DFT results

formula	system	method	remark	solute segregation energy from its most stable site in bulk Ru to the most favourable segregation site (negative for exothermic segregation) [eV]
Cl at the (10-11)[1-210] symmetric tilt grain boundary in hcp Ru	1.52 solute atoms per nm²	r2SCAN	this method missed its lab check	-0.69